Computed values

HSE06 gives vanadium at the B position in zinc-blende boron nitride (charge 0, spin 1, about Td symmetry, nucleus: B with 4 N at 1.55 to 1.57 Å, 4.44 Å from the atom with the most spin, mean of 12 alike) (remark: in a test radical the isotropic part was over 25% off the all-electron value) an isotropic hyperfine parameter a for ¹¹B of 0.13 MHz and an axial part b of the boron-11 hyperfine tensor (where A∥ = a + 2b) of 0.27 MHz.